DFT results

Formula & Symmetry & System & Method & Remark & Highest phonon wavenumber at q = 0 (without LO–TO splitting) [cm⁻¹] \\
\hline
Ni2 Si2 Zr1 & I4/mmm & -2.25% biaxial strain parallel to (110), zero out-of-plane strain & PBEsol & without LO-TO splitting & 547 \\
Ge1 Nb1 Rh1 & F$\bar{4}$3m & [110] axis strained uniaxially by +1.5% & PBEsol & without LO-TO splitting & 248 \\
chalcopyrite ZnSnP$_{2}$ & - & [001] axis strained uniaxially by +0.8% & PET-OMat-S (machine-learned potential) & without LO-TO splitting & 341 \\
Cd1 Cs2 La2 Te6 Zn1 & Amm2 & - & r2SCAN & without LO-TO splitting & 184 \\
Hf3Fe2Ni & P4/mmm & +1% uniaxial strain along [100] & PBEsol & without LO-TO splitting & 223 \\
C1 Mn8 N1 & Fm$\bar{3}$m & - & SevenNet-l3i5 (machine-learned potential) & without LO-TO splitting & 798 \\
Ag2 Au1 F6 Na3 & C2/m & (001) biaxial strain, ε = +1.6% & r2SCAN & without LO-TO splitting & 517 \\
Co4Ni & Immm & +2.4% biaxial strain in the (100) plane, other dimensions held & PET-OMat-S (machine-learned potential) & without LO-TO splitting & 213 \\
Ag3 Cr1 Se4 & P$\bar{4}$3m & - & HSE06 & doubtful: the cell isn't fully relaxed; without LO-TO splitting & 285 \\
In1 Sc3 Zn2 & P4/mmm & - & SevenNet-0 (machine-learned potential) & without LO-TO splitting & 168 \\
Cd2 Mg2 S5 Zn1 & Imm2 & - & r2SCAN & without LO-TO splitting & 402 \\
Ag1 Al1 S4 Si1 & I$\bar{4}$ & - & N12 & without LO-TO splitting & 532 \\
S7 Sn3 Te1 Zr1 & P3m1 & - & rVV10 & without LO-TO splitting & 324 \\
Bi2 Br2 S1 Te1 & P3m1 & - & PET-MAD-S 1.6+D3(BJ) (machine-learned potential) & without LO-TO splitting & 247 \\
BaSb2B2O7 & R32 & - & PET-OMAD-S (machine-learned potential) & without LO-TO splitting & 996 \\
Cl6 Ge1 Na2 Sn1 & R3 & [1$\bar{1}$00] axis strained uniaxially by -1.5% & r2SCAN & without LO-TO splitting & 295 \\